Within r2SCAN+rVV10 with HSE06 band edges, cubic RbCaF₃(100) covered by rhombohedral SnSb₂Te₄(0001) is found to have a valence offset (film less substrate) of 3.46 eV and a conduction offset (film less substrate) of -5.04 eV. cubic SnTe(110) covered by cubic antiperovskite Ca₃PN(110) was studied in r2SCAN+rVV10 with HSE06 band edges, where its valence offset (film less substrate) equals 0.393 eV and its conduction offset (film less substrate) equals 1.76 eV. Within r2SCAN+rVV10 with HSE06 band edges, monoclinic BiVO₄(010) covered by chalcopyrite CuBS₂(101) is found to have a valence offset (film less substrate) of 2.13 eV and a conduction offset (film less substrate) of 1.72 eV. Within r2SCAN+rVV10 with HSE06 band edges, P3121 AlPO4(10-10) on R-3 ZnPtF6(01-12) is found to have a valence offset (film less substrate) of -1.15 eV and a conduction offset (film less substrate) of 2.42 eV. monoclinic As₂Te₃(100) covered by hexagonal AlN(101̄0) was studied in r2SCAN+rVV10 with HSE06 band edges, where its valence offset (film less substrate) equals -1.67 eV and its conduction offset (film less substrate) equals 3.31 eV. P-43m Cu3NbSe4(100) on F-43m ZnS(100), fit 2 was studied in r2SCAN+rVV10 with HSE06 band edges, where its valence offset (film less substrate) equals -0.0381 eV and its conduction offset (film less substrate) equals -1.29 eV. tetragonal K₂HgO₂(101) covered by tetragonal MgF₂(100), fit 2 was studied in r2SCAN+rVV10 with HSE06 band edges, where its valence offset (film less substrate) equals -6.98 eV and its conduction offset (film less substrate) equals -0.637 eV. Within r2SCAN+rVV10 with HSE06 band edges, Fm-3m SrO(100) on I-42d CuInSe2(103) is found to have a valence offset (film less substrate) of -0.962 eV and a conduction offset (film less substrate) of 3.07 eV. Within r2SCAN+rVV10 with HSE06 band edges, cubic BaZrO₃(110) covered by cubic K₂Se(110) is found to have a valence offset (film less substrate) of 1.26 eV and a conduction offset (film less substrate) of -0.455 eV. F-43m SiC(100) on P42/mnm SnO2(100), fit 2 was studied in r2SCAN+rVV10 with HSE06 band edges, where its valence offset (film less substrate) equals 1.43 eV and its conduction offset (film less substrate) equals 0.804 eV. Within r2SCAN+rVV10 with HSE06 band edges, F-43m YNiBi(110) on F-43m GaAs(110) is found to have a valence offset (film less substrate) of 0.558 eV and a conduction offset (film less substrate) of -0.528 eV. cubic Ge(111) covered by orthorhombic Ca₃GeO(110), fit 3 was studied in r2SCAN+rVV10 with HSE06 band edges, where its valence offset (film less substrate) equals -0.0176 eV and its conduction offset (film less substrate) equals -0.0789 eV.